Calculations on Cd₄ZnSe₅ (#160) with DFT (r2SCAN) yield a phononic thermal conductivity κ_ph parallel to the crystallographic a axis at room temperature from the BTE at the r2SCAN level of 4.41 W/(m K), a r2SCAN lattice thermal conductivity κ_L in the b direction at room temperature from the phonon Boltzmann equation of 4.41 W/(m K), a lattice thermal conductivity along [001] at room temperature obtained by solving the BTE with r2SCAN force constants of 4.42 W/(m K), a κ-weighted median phonon MFP (r2SCAN, BTE, 300 K) of 97.3 nm, a lattice contribution to the thermal conductivity at room temperature (directional average, single isotope per element, r2SCAN + BTE) of 4.49 W/(m K) and a fractional four-phonon contribution to the inverse lifetime of heat-carrying phonons at room temperature from Boltzmann transport theory at the r2SCAN level of 27.1 %.
Calculations on scheelite-type AgTcO₄ with DFT (r2SCAN) yield a phononic thermal conductivity κ_ph parallel to the crystallographic a axis at room temperature from the BTE at the r2SCAN level of 0.98 W/(m K), a r2SCAN lattice thermal conductivity κ_L in the b direction at room temperature from the phonon Boltzmann equation of 0.98 W/(m K), a lattice thermal conductivity along [001] at room temperature obtained by solving the BTE with r2SCAN force constants of 0.85 W/(m K), a κ-weighted median phonon MFP (r2SCAN, BTE, 300 K) of 1.7 nm, a lattice contribution to the thermal conductivity at room temperature (directional average, single isotope per element, r2SCAN + BTE) of 0.94 W/(m K) and a fractional four-phonon contribution to the inverse lifetime of heat-carrying phonons at room temperature from Boltzmann transport theory at the r2SCAN level of 23.2 %.
With r2SCAN+rVV10, we obtain for PtO₂ (#186) a phononic thermal conductivity κ_ph parallel to the crystallographic a axis at room temperature from the BTE at the r2SCAN level of 443.13 W/(m K), a r2SCAN lattice thermal conductivity κ_L in the b direction at room temperature from the phonon Boltzmann equation of 443.13 W/(m K), a lattice thermal conductivity along [001] at room temperature obtained by solving the BTE with r2SCAN force constants of 5.32 W/(m K), a κ-weighted median phonon MFP (r2SCAN, BTE, 300 K) of 380.7 nm, a lattice contribution to the thermal conductivity at room temperature (directional average, single isotope per element, r2SCAN + BTE) of 320.63 W/(m K) and a fractional four-phonon contribution to the inverse lifetime of heat-carrying phonons at room temperature from Boltzmann transport theory at the r2SCAN level of 6.1 %.
With DFT (r2SCAN), we obtain for CsPd₂O₃ (#166) a phononic thermal conductivity κ_ph parallel to the crystallographic a axis at room temperature from the BTE at the r2SCAN level of 8.65 W/(m K), a r2SCAN lattice thermal conductivity κ_L in the b direction at room temperature from the phonon Boltzmann equation of 8.65 W/(m K), a lattice thermal conductivity along [001] at room temperature obtained by solving the BTE with r2SCAN force constants of 1.87 W/(m K), a κ-weighted median phonon MFP (r2SCAN, BTE, 300 K) of 17.8 nm, a lattice contribution to the thermal conductivity at room temperature (directional average, single isotope per element, r2SCAN + BTE) of 6.94 W/(m K) and a fractional four-phonon contribution to the inverse lifetime of heat-carrying phonons at room temperature from Boltzmann transport theory at the r2SCAN level of 7.1 %.